Simulation summary

- sulvanite-type Cu3Te4V: r²SCAN net magnetic moment μ 0.0 μB/atom
- GaHf2SbTe2 (P-4m2): r²SCAN+rVV10 net magnetic moment μ 0.0 μB/atom